crystal	case	method	remark	magnitude of the vacuum potential step across the slab [eV]
a free-standing (112) film of 8 cation layers cut from tetragonal (P42/nmc) Hf0.5Zr0.5O2	indexed on a 3.6 × 3.6 × 5.2 Å cell, Hf and Zr in alternate planes, with 1 × (O replaced by NH) on each face per 37 Å² cell	r2SCAN on r2SCAN+rVV10 geometries	not checked against measurements; it may have no barrier to the lower form; sensitive to the arrangement of H; only metastable	0.69